* otherwise saturated Cl/Si(001)-(2×1) surface, reaction GeH3SiH3(g) → GeH2SiH3* + H* (dissociative adsorption) at the two atoms of one dimer (bare Si and bare Si), simulation box cross-sectional area: 2.36 nm2: r2SCAN+rVV10 new Ge-Si bond length in the product 2.40 Å, new H-Si bond length in the product 1.49 Å